Calculated properties

| compound | case | functional | remark | result |
|---|---|---|---|---|
| amorphous In-Ga-Zn oxide (In:Ga:Zn = 1:3:6) | O atom (neighbours Ga at 1.89 Å (which has 5 O), Ga at 1.90 Å (3 O), In at 2.16 Å (6 O), Zn at 2.32 Å (5 O); 3.0 Å from the defect) at an O vacancy with one H 2.3 Å away (charge 0; as H on metal; the missing O was bonded to 1 Ga and 2 Zn; the metals nearest to the vacant site are Ga at 1.7 Å, Zn at 1.8 Å, Zn at 2.2 Å, Zn at 2.6 Å and Ga at 3.2 Å) | HSE06 on r2SCAN geometries | a learned potential made the glass; this form is never the stable one in HSE06 | s-like net spin within the atom's PAW radius 0.005 electrons; p-orbital spin population in the atom's PAW sphere 0.032 electrons |
| InGaZnO<sub>4</sub> (amorphous, low density, 5.24 g/cm³) | Ga atom (neighbours O at 1.81, 1.87 and 1.87 Å; nearest metal Ga at 2.92 Å; 2.26 Å from the defect) with the most spin in its sphere at an O vacancy holding one H (charge 0; as H on metal; the missing O was bonded to 2 Ga and 1 Zn; nearest metals Ga at 1.7 Å, Zn at 2.0 Å, Ga at 2.3 Å, Zn at 3.0 Å and Zn at 3.4 Å) | LAK on r2SCAN geometries | a learned potential made the glass; it may ionize in a larger cell; this form is never the stable one in HSE06 | s-like net spin within the atom's PAW radius 0.053 electrons; p-orbital spin population in the atom's PAW sphere 0.071 electrons; l = 2 spin population in the atom's PAW augmentation sphere 0.012 electrons |
| amorphous indium gallium zinc oxide with an atomic ratio of In:Ga:Zn = 4:1:1 | In atom (neighbours O at 2.08, 2.11, 2.11 and 2.24 Å; nearest metal Ga at 2.66 Å; 3.11 Å from the defect) at an O vacancy holding one H (charge 0; as H on metal; the missing O was bonded to 3 In; nearest metals In at 1.9 Å, In at 2.3 Å, In at 2.8 Å, In at 3.1 Å and Ga at 3.1 Å) | LAK on r2SCAN geometries | a learned potential made the glass; the structure isn't a minimum in HSE06; this form is never the stable one in HSE06 | s-like net spin within the atom's PAW radius 0.069 electrons; p-orbital spin population in the atom's PAW sphere 0.057 electrons; l = 2 spin population in the atom's PAW augmentation sphere 0.011 electrons |
| amorphous oxide of In and Zn in the atomic ratio 1:3 | Zn atom (neighbours O at 1.96, 1.99 and 2.04 Å; nearest metal Zn at 2.79 Å; 5.29 Å from the defect) with the most spin in its sphere at an O vacancy holding one H (charge 0; as H on metal; the missing O was bonded to 4 Zn; nearest metals Zn at 1.9 Å, Zn at 2.1 Å, Zn at 2.1 Å, Zn at 2.7 Å and Zn at 3.3 Å) | DFT (r2SCAN) | a learned potential made the glass; the structure isn't a minimum in HSE06; it may ionize in a larger cell; this form is never the stable one in HSE06 | s-like net spin within the atom's PAW radius 0.089 electrons; p-orbital spin population in the atom's PAW sphere 0.062 electrons; l = 2 spin population in the atom's PAW augmentation sphere -0.007 electrons |